Calculated properties

| compound | space group | method | remark | E_f [eV atom⁻¹] |
|---|---|---|---|---|
| Mg8BaAs6 | No. 148 | GGA-PBEsol | - | -0.68 |
| copper(I) dicyanamide | No. 63 | MS1 | doubtful: it includes the strain energy of another functional's geometry | 0.43 |
| Ag3Co4Ti | No. 139 | PET-OMat-S (machine-learned potential) | - | 0.26 |
| ZnCu2Sc | No. 225 | PET-OMAD-S (machine-learned potential) | - | -0.27 |
| ScGe2SbSeS4 | Cm | HSE | - | -0.70 |
| ZnPdHf4 | No. 65 | MACE-MPA-0 (machine-learned potential) | - | -0.33 |
| HfLa2MgO6 | No. 146 | mBEEF | - | -3.67 |
| strontium orthostannate | No. 11 | AM05 | - | -2.28 |
| Ta2WS2Se4 | No. 8 | HSE06+D3(BJ) | - | -0.98 |
| ZnPtBa2 | No. 38 | PET-OMAD-S (machine-learned potential) | - | -0.46 |
| Ga3Ca2Ge | No. 8 | r²SCAN | - | -0.54 |
| Hg3SnSe2Te2 | No. 42 | GGA-PBEsol | - | -0.16 |
| ordered Ba0.2Sr0.8O | No. 12 | WC | doubtful: it includes the strain energy of another functional's geometry | -2.74 |
| W4GeSi7 | Pmm2 | SCAN | doubtful: it includes the strain energy of another functional's geometry | -0.23 |
| Zn5HgS4Te2 | No. 146 | PET-MAD-S 1.6+D3(BJ) (machine-learned potential) | - | -0.73 |
| Zn2PdY3 | No. 123 | GGA-PBEsol | - | -0.54 |
| MoNb2ZrS8 | No. 156 | rVV10 | - | -1.16 |
| InLi2RbBr5Cl | No. 1 | LDA | doubtful: it includes the strain energy of another functional's geometry | -1.61 |
| Ni3Co | No. 166 | r2SCAN+rVV10 | - | 0.00 |
| In2AlSe2P2 | No. 12 | SCAN | doubtful: it includes the strain energy of another functional's geometry | -0.25 |
| TaScB4 | No. 71 | HSE | - | -0.99 |
| CaMgSb | I4/mmm | PBEsol+D3 | - | -0.79 |
| C54 titanium digermanide | No. 70 | GAM | - | -0.52 |
| VHf3Ta2C3 | No. 156 | BEEF-vdW | - | -0.55 |
| Cr5Ta | P6/mmm | r²SCAN | - | 0.49 |
| Pb2K2Se3 | No. 12 | PET-OMat-S (machine-learned potential) | - | -0.80 |
| Cu5Ru | No. 155 | GGA-PBEsol | - | 0.21 |
| Ba2Sr2Cd4Si3Ge | I4mm | GGA-PBEsol | - | -0.39 |
| Hg5MgS2Te4 | No. 156 | GGA-PBEsol | - | -0.24 |
| GaRb3H6 | No. 225 | PET-OMat-S (machine-learned potential) | - | -0.10 |
| ZnNb4C2P | No. 187 | HSE | - | -0.74 |
| AgRhS2 | R-3m | MACE-MPA-0 (machine-learned potential) | - | -0.35 |